First-principles data

orthorhombic Ni2IrSr2 (space group #71) was studied in LAK, where its electronic DOS in a window of about ±0.2 eV centered on the Fermi energy equals 0.609 states/eV per atom.

Within DFT-r2SCAN, cubic ZnSr3N (space group #221) is found to have an electronic DOS in a window of about ±0.2 eV centered on the Fermi energy of 0.660 states/eV per atom, an isotropically averaged Drude plasma energy of 3.027 eV and a ρ0λ averaged over transport directions of 23.64 10⁻¹⁶ Ω m².

Within HISS+SOC, rhombohedral RuIr (space group #166) is found to have an electronic DOS in a window of about ±0.2 eV centered on the Fermi energy of 0.671 states/eV per atom and a mean Fermi velocity ⟨vF⟩ of 8.251 10⁵ m/s.

Within r²SCAN+SOC, orthorhombic PbNb5 (space group #65) is found to have an electronic DOS in a window of about ±0.2 eV centered on the Fermi energy of 0.792 states/eV per atom.

CaHfIr2Al (space group I-4m2) was studied in DFT (LDA), where its electronic DOS in a window of about ±0.2 eV centered on the Fermi energy equals 0.478 states/eV per atom.

trigonal ZnSrLiF6 (space group #149) was studied in mBEEF (remark: doubtful: a missing or small moment may come from starting with too little spin, or none), where its electronic DOS in a window of about ±0.2 eV centered on the Fermi energy equals 1.046 states/eV per atom.

monoclinic Cu8PtNi (space group #10) was studied in PBEsol+SOC, where its electronic DOS in a window of about ±0.2 eV centered on the Fermi energy equals 0.409 states/eV per atom.

tetragonal Pd8Te (space group #139) (-2% strain applied along the [001] axis) was studied in r²SCAN+SOC, where its electronic DOS in a window of about ±0.2 eV centered on the Fermi energy equals 0.949 states/eV per atom.

ScPd5Si (space group P4/mmm) was studied in rSCAN, where its electronic DOS in a window of about ±0.2 eV centered on the Fermi energy equals 0.167 states/eV per atom.

Within HSE12, hexagonal Sn2Au2Ni (space group #187) is found to have an electronic DOS in a window of about ±0.2 eV centered on the Fermi energy of 0.236 states/eV per atom.

Within TM, MgNiCuZn (space group F-43m) (at 5 GPa) is found to have an electronic DOS in a window of about ±0.2 eV centered on the Fermi energy of 0.403 states/eV per atom and a mean Fermi velocity ⟨vF⟩ of 7.961 10⁵ m/s.

Within HISS, tetragonal Al4AsSe3 (space group #139) is found to have an electronic DOS in a window of about ±0.2 eV centered on the Fermi energy of 0.280 states/eV per atom.

Within HSE12, trigonal In3NAsSb (space group #156) (uniaxial ε_[1-100] = +1%, ε⊥ = 0) is found to have an electronic DOS in a window of about ±0.2 eV centered on the Fermi energy of 0.133 states/eV per atom.

GaNb2C MAX phase (space group #194) (biaxial ε∥ = +1.6%, (10-10) plane) was studied in DFT-r2SCAN, where its electronic DOS in a window of about ±0.2 eV centered on the Fermi energy equals 0.426 states/eV per atom, its E_strained − E_unstrained equals 7.764 meV atom⁻¹ and its mean in-plane stress σ∥ (positive = tensile) equals 5.401 GPa.

Within DFT-r2SCAN, tetragonal Al3Mo (space group #123) (remark: doubtful) is found to have an electronic DOS in a window of about ±0.2 eV centered on the Fermi energy of 0.488 states/eV per atom and a mean Fermi velocity ⟨vF⟩ of 5.614 10⁵ m/s.

Within mTASK, tetragonal PtCaN (space group #131) (biaxial ε∥ = +4.5%, (110) plane) is found to have an electronic DOS in a window of about ±0.2 eV centered on the Fermi energy of 0.255 states/eV per atom.

Within GAM, tetragonal RhReZr2 (space group #123) (keeping the Zr2FeRh lattice) is found to have an electronic DOS in a window of about ±0.2 eV centered on the Fermi energy of 0.337 states/eV per atom.

orthorhombic In2GaAsBi2 (space group #44) (keeping the In2GaAsSb2 lattice) was studied in DFT-PBEsol, where its electronic DOS in a window of about ±0.2 eV centered on the Fermi energy equals 0.100 states/eV per atom.

Within DFT-PBEsol, tetragonal Pt3Mo (space group #123) is found to have an electronic DOS in a window of about ±0.2 eV centered on the Fermi energy of 0.777 states/eV per atom, a mean Fermi velocity ⟨vF⟩ of 5.224 10⁵ m/s, an isotropically averaged Drude plasma energy of 6.972 eV, an ωp (basal plane) of 7.689 eV, a free-carrier plasma energy in the c direction of 5.252 eV and a ρ0λ averaged over transport directions of 6.503 10⁻¹⁶ Ω m².

rhombohedral TiHf2N2 (space group #166) was studied in rev-vdW-DF2, where its electronic DOS in a window of about ±0.2 eV centered on the Fermi energy equals 0.500 states/eV per atom.

Within DFT-r2SCAN, Hf3C2 (space group P-3m1) is found to have an electronic DOS in a window of about ±0.2 eV centered on the Fermi energy of 0.516 states/eV per atom.

Within optB88-vdW, PdAl2 (space group Fm-3m) (+3.6% biaxial strain in the (001) plane, other dimensions held) is found to have an electronic DOS in a window of about ±0.2 eV centered on the Fermi energy of 0.413 states/eV per atom, a mean Fermi velocity ⟨vF⟩ of 10.22 10⁵ m/s, an E_strained − E_unstrained of 29.26 meV atom⁻¹ and a mean in-plane stress σ∥ (positive = tensile) of 6.525 GPa.

Within HISS+SOC, MgIr2In (space group P4/mmm) is found to have an electronic DOS in a window of about ±0.2 eV centered on the Fermi energy of 0.207 states/eV per atom and a mean Fermi velocity ⟨vF⟩ of 10.30 10⁵ m/s.

rhombohedral ordered LiHgP0.5Sb0.5 (space group #160) (-0.5% strain applied along the [1-100] axis) was studied in rSCAN, where its electronic DOS in a window of about ±0.2 eV centered on the Fermi energy equals 0.065 states/eV per atom.

Within DFT-r2SCAN, trigonal Hf3Se4Te2 (space group #164) is found to have an electronic DOS in a window of about ±0.2 eV centered on the Fermi energy of 0.122 states/eV per atom.

Within OFR2, trigonal AlGa2BSb4 (space group #156) is found to have an electronic DOS in a window of about ±0.2 eV centered on the Fermi energy of 0.039 states/eV per atom.

rhombohedral TiLaP2 (space group #166) (keeping the LaScP2 lattice) was studied in DFT-PBEsol, where its electronic DOS in a window of about ±0.2 eV centered on the Fermi energy equals 0.648 states/eV per atom and its mean Fermi velocity ⟨vF⟩ equals 3.496 10⁵ m/s.

tetragonal Ru5TaSi4 (space group #123) was studied in AM05+SOC, where its electronic DOS in a window of about ±0.2 eV centered on the Fermi energy equals 0.373 states/eV per atom.

Within DFT-HSE06, rhombohedral GaSb3STe5 (space group #160) (at p = 1 GPa) is found to have an electronic DOS in a window of about ±0.2 eV centered on the Fermi energy of 0.067 states/eV per atom.

Within DFT-HSE06, rhombohedral PbNi5 (space group #155) is found to have an electronic DOS in a window of about ±0.2 eV centered on the Fermi energy of 0.311 states/eV per atom, a spin polarization P close to the Fermi level of -13.55 % and a maximum local spin moment of 0.939 μ_B.

cubic Fe4NiCo3 (space group #229) was studied in DFT-PBEsol, where its electronic DOS in a window of about ±0.2 eV centered on the Fermi energy equals 1.091 states/eV per atom, its spin polarization P close to the Fermi level equals -71.59 %, its isotropic shear modulus μ (Hill approximation) equals 63.49 GPa, its Young's modulus (Voigt–Reuss–Hill average) equals 173.2 GPa, its elastic constant C11 equals 235.1 GPa and its elastic constant C12 equals 200.1 GPa.

orthorhombic Cr4N (space group #65) (at p = 5 GPa) was studied in DFT-PBEsol, where its electronic DOS in a window of about ±0.2 eV centered on the Fermi energy equals 1.033 states/eV per atom.